DFT results

Within TASK, CuGeSbTe (space group R3m, rhombohedral) ([0001]–[112̄0] shear strain: +2.4%) is found to have a density of states within about 0.2 eV of the Fermi level of 0.132 states/eV per atom.